When the reaction SiH2Cl2(g) → SiHCl2* + H* (dissociative adsorption) at the two atoms of one dimer (bare Si and bare Si) on Si0.5Ge0.5 (001) 2x1, clean, fully strained to Si, in-plane strain −2.0% (surface cell area 2.36 nm²) is calculated with r2SCAN+rVV10 (remark: one random arrangement of the alloy), the Si-Si distance at the transition state (a bond that the reaction forms) is 2.82 Å, the H-Si distance at the transition state (a bond that the reaction forms) is 1.66 Å, the Si-H distance at the transition state (a bond that the reaction breaks) is 1.62 Å and the lower bound on the transition state's imaginary frequency is 81 cm-1.
We ran harmonic transition-state theory on RPBE//rev-vdW-DF2 on dissociation of adsorbed AlHCl into AlCl* and H* on Al-terminated Al3Ti(110) and found that its log10 of the forward rate constant in s⁻¹ (200 °C) is 10.0, its log10 of the forward rate constant in s⁻¹ (300 °C) is 10.6, its log10 of the forward rate constant in s⁻¹ (400 °C) is 11.0 and its log10 of the backward rate constant in s⁻¹ (300 °C, per site at unit coverages) is 11.4.
When the SiCl4/wurtzite ZnO(10-10) adsorption system, fluorinated surface with 11.9 fluorine atoms/nm² (coverage 0.75 × 10¹⁴ cm⁻², molecular state) is calculated with RPA@PBEsol//r2SCAN+rVV10 (remark: not checked against measurements; the surface is metastable, as it has a lower form; at best metastable, as a reacted form is lower in r2SCAN+rVV10), the adsorption energy (negative if bound) is -0.33 eV.
We ran rev-vdW-DF2//r2SCAN+rVV10 on the reaction SiH3CH3(g) → SiH2CH3* + H* (dissociative adsorption) at two bonded surface atoms (bare Si and bare Si) on H-terminated Si(110) except at the reaction site (surface cell area 1.25 nm²) (remark: not checked against measurements) and found that its adsorption energy before reaction (negative if bound) is -0.46 eV and its reaction energy (from the separated reactants to the product) is -2.18 eV.
We ran DFT (PBEsol) on a cluster of 2 copper atoms on the otherwise adsorbate-free (110) face of rutile TiO2 (lowest-energy structure found, unreacted with the surface) (remark: the same calculation in r2SCAN+rVV10 missed its lab check; depends on the slab's thickness) and found that its binding energy per atom against isolated adatoms (positive if bound) is 0.30 eV, its energy to detach one atom as an isolated adatom is 0.61 eV, its energy per atom relative to the bulk metal is 1.63 eV and its binding energy per atom against free atoms (positive if bound) is 2.45 eV.
We ran RPBE//rev-vdW-DF2 on the Si-terminated ZrSi2(021) surface with an adsorbed CH3O layer (lattice constants c < a < b) (0.92 nm² surface supercell) (remark: not checked against measurements; the surface itself rearranges; at best metastable in rev-vdW-DF2; may be far too high, as forms that rebuild the surface were set aside) and found that its mean formation energy per adsorbate (12.0 per nm², against CH4(g), H2O(g) and H2(g)) is 1.45 eV and its mean formation energy per adsorbate (13.1 per nm², against CH4(g), H2O(g) and H2(g)) is 1.71 eV.
We ran ωB97X-D3(BJ) on the reactant complex of the gas-phase reaction Hf(CH3O)(MeCp)2(CH3) + HOSiH2OSiH2OH → Hf(OSiH2OSiH2OH)(MeCp)2(CH3) + CH3OH (singlet; second reactant: a molecular model of a pair of neighbouring silanols; surface modeled: silica) and found that its Hf-O distance (bond that the reaction breaks) is 2.04 Å, its Hf-O Mayer bond order (bond that the reaction breaks) is 0.67, its H-O distance (bond that the reaction breaks) is 0.98 Å, its H-O Mayer bond order (bond that the reaction breaks) is 0.85, its Hf-O distance (bond that the reaction forms) is 3.97 Å and its Hf-O Mayer bond order (bond that the reaction forms) is 0.04.
When electron-impact ion-pair formation from gas-phase Si(CF3)F2 producing SiF2⁻ and CF3⁺ is calculated with PBE0-D3(BJ)//ωB97X-D3(BJ) (remark: not checked against measurements), the thermochemical threshold energy at 0 K is 10.11 eV.